{"compound": "amorphous SiO2 with 4.1 OH per nm²", "system": "(ethylcyclopentadienyl)(pyrrolyl)ruthenium adsorbed on a full inhibitor layer of bis(dimethylamino)dimethylsilane (bound by SiMe2(NMe2)2 + H* → SiC4H12N* + C2H7N; 2.1 per nm²), less one molecule per cell,, 1.45 nm² cell", "method": "transition-state theory on ωB97M-V//r2SCAN+rVV10", "remark": "not checked against measurements; one patch of a glass that a learned potential made; the reference layer relaxed to a lower form; the slab has a lower form; with estimated vibrations", "Arrhenius activation energy of molecular desorption (250 °C) [eV]": 0.98, "log10 of the rate constant of molecular desorption in s⁻¹ (150 °C)": 6.2, "log10 of the rate constant of molecular desorption in s⁻¹ (250 °C)": 8.5, "log10 of the rate constant of molecular desorption in s⁻¹ (350 °C)": 10.0}